First-principles data

Within r2SCAN ΔSCF on r2SCAN+rVV10 geometries, an N atom (in F2HN, which has no bond to the surface; bonded to H and 2 F; donating an H bond to F) of reacted NF3 (split into F2HN (with H from the slab, with no bond to the surface) and F (on Si)) on Si(110) surface with each outermost Si atom capped by one H atom (coverage = 0.80/nm2) (remark: other products may be lower; less sure, as electrons probably drifted into a level that the hole pulls down; a charge-transfer final state, so the main line may lie higher) is found to have a core-level N 1s binding energy (from the vacuum level of the adsorbate-free surface, calibrated to one measured line) of 408.14 eV.

Within r2SCAN ΔSCF on r2SCAN+rVV10 geometries, an N atom (in C2H6N; bonded to 2 C, and to Hf of the surface; N-C 1.45 to 1.46 Å, N-surface Hf 2.14 Å) of the adsorbed product of the step Hf(NMe2)3* → Hf(NMe2)2* + NMe2* (earlier: Hf(NMe2)4 dissociates at its bond to NMe2) on clean monoclinic HfO2(-111) slab (coverage = 0.76/nm2) (remark: its lab check passed, but had no case like this; the product may have lower forms) is found to have a core-level N 1s binding energy (from the vacuum level of the adsorbate-free surface, calibrated to one measured line) of 402.14 eV.

Within HSE06 ΔSCF on r2SCAN+rVV10 geometries, an N atom (in C12H33HfN4; bonded to H, 2 C and Hf) of reacted Hf(NEtMe)4 (turned into C12H33HfN4 (with H from the slab, on Ga and O)) on amorphous InGaZnO4 with 6.9 OH per nm² (coverage 0.43 per nm²) (remark: its lab check passed, but had no case like this; one small patch, and a learned potential made the glass; the surface is metastable, as it has a lower form; other products may be lower) is found to have a core-level N 1s binding energy (from the vacuum level of the adsorbate-free surface, calibrated to one measured line) of 404.51 eV.

A surface N atom (bonded to H and Si, and to Sb of the adsorbate; accepting an H bond from N, donating an H bond to N; level with the adsorbate-free surface's top heavy atom) beside the adsorbed product of the step N-H* + Sb(OEt)3 → N-Sb(OEt)2* + EtOH on β-Si3N4(0001) slab terminated by 6.0 NH2 and 6.0 NH per square nanometer of surface (coverage = 0.67/nm2) was studied in r2SCAN ΔSCF on r2SCAN+rVV10 geometries (remark: its lab check passed, but had no case like this; the product may have lower forms; less sure, as electrons probably drifted into a level that the hole pulls down), where its core-level N 1s binding energy (from the vacuum level of the adsorbate-free surface, calibrated to one measured line) equals 401.24 eV, its core-level N 1s binding-energy shift (relative to the substrate's own line) equals 0.82 eV and its final-state (screening) part of the N 1s shift (relative to the substrate's own line) equals 0.06 eV.

An N atom (in C9H24N3Zr; bonded to 2 C and Zr; N-C 1.45 to 1.46 Å, N-Zr 2.07 Å) of the adsorbed product of the step O-H* + Zr(NEtMe)4 → O-Zr(NEtMe)3* + HNEtMe on Ta2O5 (amorphous, 4.7 surface OH per nm²) (coverage = 0.79/nm2) was studied in PBEsol ΔSCF on r2SCAN+rVV10 geometries (remark: its lab check passed, but had no case like this; one small patch, and a learned potential made the glass; the surface is metastable, as it has a lower form; the product may have lower forms), where its core-level N 1s binding energy (from the vacuum level of the adsorbate-free surface, calibrated to one measured line) equals 402.16 eV.

An N atom (in H3N2; bonded to H and N, and to 2 Cu of the surface) of the adsorbed product of the step N2H4 → NHNH2* + H* (N2H4 dissociates at a bond to H) on adsorbate-free Cu(111) (coverage = 1.14/nm2) was studied in RPBE ΔSCF on r2SCAN+rVV10 geometries (remark: the product may have lower forms), where its core-level N 1s binding energy (from the Fermi level, calibrated to one measured line) equals 398.64 eV.

Within r2SCAN ΔSCF on r2SCAN+rVV10 geometries, an N atom (bonded to 2 C and Si, and to Ta of the surface; one of 2 alike) of intact adsorbed SiMe2(NMe2)2 on adsorbate-free Ta(110) (coverage = 0.81/nm2) (remark: its lab check passed, but had no case like this; at best metastable, as a reacted form is lower) is found to have a core-level N 1s binding energy (from the Fermi level, calibrated to one measured line) of 399.99 eV.

An N atom (bonded to 5 Ti at 1.95 to 2.42 Å; 2.9 Å from the defect's centre; 0.3 Å into the electrode from the electrode's outer plane) at O on N's site (0.3 Å into the electrode from the electrode's outer plane) in a stack of TiN(001)/m-HfO2(010)/TiN(001) (+7.5 O/nm²) was studied in r2SCAN ΔSCF (remark: atoms' shifts narrowly missed their lab check; one small model of the interface), where its core-level N 1s binding energy (from the Fermi level, calibrated to one measured line) equals 396.13 eV and its core-level N 1s binding-energy shift (relative to the mean line inside the electrode without the defect) equals -0.93 eV.

Within r2SCAN ΔSCF on r2SCAN+rVV10 geometries, a surface N atom (bonded to 2 H, and to C of the adsorbate; 0.4 Å above the adsorbate-free surface's top heavy atom) beside reacted CO (turned into CH2NO (with NH2 from the slab, on Si)) on non-crystalline Si2N2O with 1.7 NH2, 3.4 OH and 3.4 NH terminations per nm² (coverage = 0.85/nm2) (remark: its lab check passed, but had no case like this; one small patch, and a learned potential made the glass; the surface is metastable, as it has a lower form; other products may be lower) is found to have a core-level N 1s binding energy (from the vacuum level of the adsorbate-free surface, calibrated to one measured line) of 404.88 eV, a core-level N 1s binding-energy shift (relative to the substrate's own line) of 2.68 eV, an initial-state part of the N 1s shift (relative to the substrate's own line) of 1.68 eV and a final-state (screening) part of the N 1s shift (relative to the substrate's own line) of 1.00 eV.

Within PBEsol ΔSCF on r2SCAN+rVV10 geometries, an N atom (bonded to 3 C, and to Zr of the surface) of intact adsorbed NMe3 on clean monoclinic ZrO2(-111) slab (coverage = 0.75/nm2) (remark: its lab check passed, but had no case like this) is found to have a core-level N 1s binding energy (from the vacuum level of the adsorbate-free surface, calibrated to one measured line) of 405.47 eV.

An N atom (in C6H18HfN3; bonded to 2 C and Hf, and to Ti of the surface; one of 2 alike) of reacted HfCp(NMe2)3 (split into C6H18HfN3 (on Si and Ti) and C5H5 (on Ti)) on clean C54 TiSi2(001) surface (coverage = 0.64/nm2) was studied in r2SCAN ΔSCF on r2SCAN+rVV10 geometries (remark: its lab check passed, but had no case like this; the thin slab distorts; the surface is metastable, as it has a lower form; other products may be lower), where its core-level N 1s binding energy (from the Fermi level, calibrated to one measured line) equals 398.38 eV.

An N atom (in C9H17HfN2; bonded to 2 C and Hf, and to Al of the surface; one of 2 alike) of reacted HfCp(NMe2)3 (split into C9H17HfN2 (on Al and N) and C2H6N (on Al)) on bare AlN(10-10) (coverage 0.59 per nm²) was studied in PBEsol ΔSCF on r2SCAN+rVV10 geometries (remark: its lab check passed, but had no case like this; other products may be lower), where its core-level N 1s binding energy (from the vacuum level of the adsorbate-free surface, calibrated to one measured line) equals 403.89 eV and its core-level N 1s binding-energy shift (relative to the substrate's own line) equals 2.54 eV.

Within r2SCAN ΔSCF on r2SCAN+rVV10 geometries, an N atom (in C6H18N3Zr; bonded to 2 C and Zr; one of 3 alike) of the adsorbed product of the step Ge-H* + Zr(NMe2)4 → Ge-Zr(NMe2)3* + HNMe2 on Ge(100)-(2×1), with one H on each dimer atom (coverage 0.78 per nm²) (remark: its lab check passed, but had no case like this; the product may have lower forms) is found to have a core-level N 1s binding energy (from the vacuum level of the adsorbate-free surface, calibrated to one measured line) of 402.90 eV.

A surface N atom (bonded to H and 3 Ti, and to Al of the adsorbate; donating an H bond to N; 0.2 Å above the adsorbate-free surface's top heavy atom) beside intact adsorbed AlMe3 on TiN(111), with a full layer of NH in the places of the next N (coverage 1.08 per nm²) was studied in PBEsol ΔSCF on r2SCAN+rVV10 geometries (remark: its lab check passed, but had no case like this; an idealized termination), where its core-level N 1s binding energy (from the Fermi level, calibrated to one measured line) equals 397.05 eV and its core-level N 1s binding-energy shift (relative to the substrate's own line) equals -0.39 eV.

Within PBEsol ΔSCF on r2SCAN+rVV10 geometries, an N atom (bonded to C and Mo, and to 2 Ru of the surface) of intact adsorbed Mo(NtBu)2(NMe2)2 on 0.25 ML O(hcp)/Ru(0001)-(2×2) (coverage = 0.57/nm2) (remark: its lab check passed, but had no case like this) is found to have a core-level N 1s binding energy (from the Fermi level, calibrated to one measured line) of 397.74 eV.

An N atom (in C6H18HfN3; bonded to 2 C and Hf; one of 3 alike) of the adsorbed product of the step O-H* + Hf(NMe2)4 → O-Hf(NMe2)3* + HNMe2 on hydroxylated wurtzite ZnO(10-10), with 3.0 terminal OH, 3.0 bridging OH and 3.0 H2O per nm² (coverage 0.75 per nm²) was studied in r2SCAN ΔSCF on r2SCAN+rVV10 geometries (remark: its lab check passed, but had no case like this; the product may have lower forms), where its core-level N 1s binding energy (from the vacuum level of the adsorbate-free surface, calibrated to one measured line) equals 401.92 eV.

Within HSE06 ΔSCF on r2SCAN+rVV10 geometries, an N atom (bonded to 2 C and Hf; N-C 1.44 to 1.46 Å, N-Hf 2.03 Å) of intact adsorbed HfCp(NMe2)3 on amorphous SiO2 surface at a coverage of 4.1 F atoms per nm² (coverage = 0.69/nm2) (remark: its lab check passed, but had no case like this; one small patch, and a learned potential made the glass; the surface is metastable, as it has a lower form) is found to have a core-level N 1s binding energy (from the vacuum level of the adsorbate-free surface, calibrated to one measured line) of 403.56 eV.

Within RPBE ΔSCF on r2SCAN+rVV10 geometries, a surface N atom (bonded to 4 Ta, and to Hf of the adsorbate; 0.2 Å above the adsorbate-free surface's top heavy atom) beside intact adsorbed Hf(NEtMe)4 on bare cubic TaN(100), distorted (coverage 0.65 per nm²) (remark: its lab check passed, but had no case like this; the thin slab distorts; the surface is metastable, as it has a lower form; the slab is probably too thin, so it may be 0.4 eV off) is found to have a core-level N 1s binding energy (from the Fermi level, calibrated to one measured line) of 397.86 eV and a core-level N 1s binding-energy shift (relative to the substrate's own line) of -0.59 eV.

An N atom (bonded to 3 Si at 1.75 to 1.77 Å; 5.1 Å from the defect's centre; 0.9 Å into the 4H-SiC from the interface) at interstitial H (charge -1; 3.5 Å into the amorphous SiO2 from the interface) in a stack of SiO2 (nitrided) on SiC (4H polytype, (11-20) plane) was studied in PBEsol ΔSCF on HSE06 geometries (remark: atoms' shifts narrowly missed their lab check; one small model of the interface), where its core-level N 1s binding energy (from the valence band maximum of 4H-SiC, calibrated to one measured line) equals 396.37 eV.

An N atom (in C2H7NSi; bonded to 2 C and Si; accepting an H bond from O) of the adsorbed product of the step O-H* + O-SiH(NMe2)2* → (O)2SiH(NMe2)* + HNMe2 (earlier: SiH(NMe2)3 binds at O-H and loses NMe2 as HNMe2) on surface-hydroxylated (0001) α-Al2O3 (areal density of bridging OH = 15.3 nm⁻²) (coverage = 0.73/nm2) was studied in PBEsol ΔSCF on r2SCAN+rVV10 geometries (remark: its lab check passed, but had no case like this; the product may have lower forms), where its core-level N 1s binding energy (from the vacuum level of the adsorbate-free surface, calibrated to one measured line) equals 402.62 eV.

An N atom (bonded to 2 C and Si, and to In of the surface) of intact adsorbed SiMe3(NMe2) on clean (110) surface of InP (coverage = 0.68/nm2) was studied in HSE06 ΔSCF on r2SCAN+rVV10 geometries (remark: its lab check passed, but had no case like this), where its core-level N 1s binding energy (from the vacuum level of the adsorbate-free surface, calibrated to one measured line) equals 404.21 eV.

An N atom (in C8H24N4Ta; bonded to 2 C and Ta) of the adsorbed product of the step Ta(NMe2)5 → Ta(NMe2)4* + NMe2* on pristine (101) facet of anatase TiO2 (coverage = 0.86/nm2) was studied in r2SCAN ΔSCF on r2SCAN+rVV10 geometries (remark: its lab check passed, but had no case like this; the product may have lower forms), where its core-level N 1s binding energy (from the vacuum level of the adsorbate-free surface, calibrated to one measured line) equals 403.93 eV.

Within r2SCAN ΔSCF on r2SCAN+rVV10 geometries, an N atom (bonded to 2 C and Hf, and to Mo of the surface; one of 2 alike) of intact adsorbed Hf(NEtMe)4 on p(2×1)-O/Mo(110) (0.5 ML, threefold hollow) (coverage = 0.55/nm2) (remark: its lab check passed, but had no case like this; at best metastable, as a reacted form is lower) is found to have a core-level N 1s binding energy (from the Fermi level, calibrated to one measured line) of 397.64 eV.

Within r2SCAN ΔSCF on r2SCAN+rVV10 geometries, an N atom (in C8H25HfN4; bonded to H, 2 C and Hf; donating an H bond to N) of reacted Hf(NMe2)4 (turned into C8H25HfN4 (with H from the slab, on F)) on GaN(10-10), with one F on each top Ga and one H on each top N (coverage 1.01 per nm²) (remark: its lab check passed, but had no case like this; other products may be lower) is found to have a core-level N 1s binding energy (from the vacuum level of the adsorbate-free surface, calibrated to one measured line) of 405.40 eV, a core-level N 1s binding-energy shift (relative to the substrate's own line) of 1.68 eV, an initial-state part of the N 1s shift (relative to the substrate's own line) of 0.05 eV and a final-state (screening) part of the N 1s shift (relative to the substrate's own line) of 1.63 eV.